DFT results

| Compound | Symmetry | Functional | min. optical phonon freq. at Γ (imag. as negative) [cm^-1] |
|---|---|---|---|
| tetragonal AlTa | P4/mmm | PBEsol | 218.4 |
| In2PAs | P-4m2 | PBE+D3 | 56.47 |
| rhombohedral RuBiLaScO6 | R3 | CHGNet 0.3.0 (machine-learned potential) | 79.87 |
| tetragonal AuPd6Mg | P4/mmm | EAM (force field) | 85.89 |